HfO2 (Pca21), N on O's site next to interstitial H, charge -1, spin 1/2, on the O site with 3 Hf at a mean 2.10 Å, about C1 symmetry, nucleus: O with 1 H at 2.00 Å and 4 Hf at 2.12 to 2.24 Å, 2.21 Å from the atom with the most spin by r²SCAN on HSE06 geometries (remark: this charge is never the stable one; the electron may be partly the host's own; the sign means little, as η is near 1) → e²qQ/h for ¹⁷O 1.09 MHz
ZrSiO4 (I41/amd), Al on Si's site next to interstitial H, charge -1, spin 1/2, about C1 symmetry, nucleus: O with 1 Si at 1.60 Å and 2 Zr at 2.19 to 2.20 Å, 2.19 Å from the atom with the most spin by HSE (remark: this charge is never the stable one; the sign means little, as η is near 1) → e²qQ/h for ¹⁷O -2.71 MHz, η 0.94
alpha-Al2O3 (R-3c), interstitial Ir, charge 0, spin 1/2, about C1 symmetry, nucleus: O with 4 Al at 1.90 to 2.00 Å and 1 Ir at 2.48 Å, 2.48 Å from the atom with the most spin by r²SCAN on HSE06 geometries (remark: this charge is never the stable one; the sign means little, as η is near 1) → e²qQ/h for ¹⁷O -1.35 MHz
rutile TiO2 (P42/mnm), Ga on Ti's site next to a vacancy of O, charge +2, spin 1/2, about C1 symmetry, nucleus: O with 2 Ti at 1.91 to 2.00 Å and 1 Ga at 1.96 Å, 2.67 Å from the atom with the most spin by r²SCAN on HSE06 geometries → e²qQ/h for ¹⁷O -3.02 MHz, site spin magnetisation (Voronoi-cell integration) 0.030 electrons
quartz (silicon(IV) oxide) (P3_221, no. 154), Bi_Si defect, charge 0, spin 1/2, about C1 symmetry, nucleus: O with 1 Si at 1.60 Å and 1 Bi at 2.02 Å, 3.15 Å from the atom with the most spin by r²SCAN on HSE06 geometries → e²qQ/h for ¹⁷O -5.85 MHz, site spin magnetisation (Voronoi-cell integration) 0.064 electrons
hafnium zirconate (HfZrO4) (Pc, no. 7), (W_Hf + V_O) complex, polar orthorhombic phase, Hf and Zr in alternate (001) planes, charge +3, spin 1/2, on the O site with 2 Hf and 2 Zr at a mean 2.19 Å, about C1 symmetry, nucleus: O with 1 W at 1.81 Å, 1 Hf at 2.38 Å and 1 Zr at 2.40 Å, 1.81 Å from the atom with the most spin by HSE (remark: the sign means little, as η is near 1) → e²qQ/h for ¹⁷O -0.97 MHz, η 1
monoclinic zirconium(IV) oxide (P2_1/c, no. 14), (Cl_O + Ta_Zr) complex, charge 0, spin 1, on the O site with 3 Zr at a mean 2.09 Å, about C1 symmetry, nucleus: O with 3 Zr at 2.15 to 2.21 Å and 1 Ta at 2.16 Å, 2.16 Å from the atom with the most spin by PBEsol on HSE06 geometries (remark: the sign means little, as η is near 1) → e²qQ/h for ¹⁷O -1.00 MHz
cubic yttrium sesquioxide (Ia-3, no. 206), (Zr_Y + V_O) complex, charge 0, spin 1/2, on the Y site with 6 O at a mean 2.28 Å, about C1 symmetry, nucleus: O with 1 Zr at 2.09 Å and 3 Y at 2.28 to 2.34 Å, 2.09 Å from the atom with the most spin by r²SCAN on HSE06 geometries → e²qQ/h for ¹⁷O -0.82 MHz, site spin magnetisation (Voronoi-cell integration) 0.043 electrons